DFT results

* Si2N2O (space group Cmc21), C on N's site next to C on N's site, charge +1, spin 1/2, about C1 symmetry, nucleus: N with 3 Si at 1.70 to 1.73 Å, 2.91 Å from the atom with the most spin: DD-PBE0 on HSE06 geometries (remark: this charge is never the stable one) a_iso(¹⁴N) 0.69 MHz, axial part b of the ¹⁴N hyperfine interaction (A∥ = a_iso + 2b) 1.10 MHz, ¹⁴N nuclear quadrupole coupling constant -2.03 MHz, Voronoi spin population of the atom 0.019 electrons
* hexagonal GaN, N self-interstitial, charge +1, spin 1, about Cs symmetry, nucleus: N with 1 N at 1.26 Å and 2 Ga at 1.96 Å, part of the defect and with the most spin, mean of 2 alike: HSE06 hybrid DFT a_iso(¹⁴N) 12.1 MHz, axial part b of the ¹⁴N hyperfine interaction (A∥ = a_iso + 2b) 12.8 MHz, ¹⁴N nuclear quadrupole coupling constant 0.60 MHz, ηQ 0.46, Voronoi spin population of the atom 0.807 electrons, s-projected spin magnetization within the atom's PAW sphere 0.018 electrons
* β-Si3N4, Si-site Cr, charge 0, spin 1, about Cs symmetry, nucleus: N with 2 Si at 1.73 Å and 1 Cr at 1.83 Å, 1.83 Å from the atom with the most spin: r2SCAN on HSE06 geometries (remark: in a test radical the isotropic part was over 25% off the all-electron value) a_iso(¹⁴N) -3.92 MHz, axial part b of the ¹⁴N hyperfine interaction (A∥ = a_iso + 2b) -0.45 MHz
* diamond cubic Si, substitutional N atom adjacent to a substitutional Ge atom, charge 0, spin 1/2, about C3v symmetry, nucleus: N with 3 Si at 1.84 Å, part of the defect, 3.09 Å from the atom with the most spin: PBEsol on HSE06 geometries (remark: sensitive to the k-mesh) a_iso(¹⁴N) 43.3 MHz, axial part b of the ¹⁴N hyperfine interaction (A∥ = a_iso + 2b) 1.45 MHz, ¹⁴N nuclear quadrupole coupling constant -2.63 MHz, Voronoi spin population of the atom 0.064 electrons
* c-BN, N self-interstitial, charge +1, spin 1, about D2d symmetry, nucleus: N with 1 N at 1.24 Å and 2 B at 1.49 Å, part of the defect and with the most spin, mean of 2 alike: HSE06 hybrid DFT a_iso(¹⁴N) 13.1 MHz, axial part b of the ¹⁴N hyperfine interaction (A∥ = a_iso + 2b) 18.7 MHz, ¹⁴N nuclear quadrupole coupling constant -1.55 MHz, ηQ 0.56, Voronoi spin population of the atom 0.738 electrons, s-projected spin magnetization within the atom's PAW sphere 0.019 electrons
* wurtzite AlN (space group #186), H interstitial adjacent to a vacant Al site, charge -1, spin 1/2, about Cs symmetry, nucleus: N with 3 Al at 1.87 Å, with the most spin: r2SCAN on HSE06 geometries (remark: in a test radical the isotropic part was over 25% off the all-electron value) a_iso(¹⁴N) 45.4 MHz, axial part b of the ¹⁴N hyperfine interaction (A∥ = a_iso + 2b) 33.2 MHz
* α-quartz SiO2 (space group P3221), N on O's site next to interstitial H, charge -1, spin 1/2, about C1 symmetry, nucleus: N with 1 H at 1.08 Å and 2 Si at 1.67 Å, part of the defect, 1.08 Å from the atom with the most spin: HSE06 hybrid DFT (remark: this charge is never the stable one) a_iso(¹⁴N) 61.8 MHz, axial part b of the ¹⁴N hyperfine interaction (A∥ = a_iso + 2b) 3.70 MHz, ¹⁴N nuclear quadrupole coupling constant -2.79 MHz, ηQ 0.41, Voronoi spin population of the atom 0.083 electrons, s-projected spin magnetization within the atom's PAW sphere 0.020 electrons
* InGaZnO4 (space group P2/m), interstitial N, Ga and Zn ordered in rows, charge +2, spin 1/2, about Cs symmetry, nucleus: N with 2 O at 1.33 to 1.36 Å and 1 In at 2.20 Å, part of the defect and with the most spin: r2SCAN on HSE06 geometries (remark: in a test radical the isotropic part was over 25% off the all-electron value) a_iso(¹⁴N) 63.1 MHz, axial part b of the ¹⁴N hyperfine interaction (A∥ = a_iso + 2b) 42.4 MHz